Computed values

[DFT (PBE)] Ga5PN2As2 (No. 8): mean distance from N to its 4 nearest neighbours = 2.146 Å
[r2SCAN meta-GGA] Ga4Al2P5N (No. 5): mean distance from N to its 4 nearest neighbours = 2.012 Å, mean distance from P to its 4 nearest neighbours = 2.350 Å
[DFT (PBE)] Al4PN2As (Amm2): mean distance from N to its 4 nearest neighbours = 2.002 Å
[DFT (PBE)] InGa3Al2As2N4 (No. 8): mean distance from N to its 4 nearest neighbours = 2.034 Å, mean distance from As to its 4 nearest neighbours = 2.478 Å